[transition-state theory on r2SCAN+rVV10] bare Ru(0001) surface, RuO4 adsorbed on a full inhibitor layer of 2,2,6,6-tetramethyl-3,5-heptanedione (enol) (bound by Hthd → C11H19O2* + ½ H2; 1.9 per nm²), less one molecule per cell,, 1.57 nm² supercell (remark: not checked against measurements; the adsorbed precursor has a lower state, perhaps behind a barrier; with estimated vibrations): activation energy of non-dissociative desorption at 250 °C (Arrhenius) = 4.90 eV, base-10 logarithm of the Arrhenius A factor for non-dissociative desorption in s⁻¹ at 250 °C = 17.7, log10(k_des/s⁻¹) for molecular desorption at 150 °C = -40.7, log10(k_des/s⁻¹) for molecular desorption at 250 °C = -29.5, log10(k_des/s⁻¹) for molecular desorption at 350 °C = -21.9